Simulation summary

With r2SCAN, we obtain for NiCu in Pmma (on the lattice of PtCu) a magnetic moment of 0.3 μB per atom.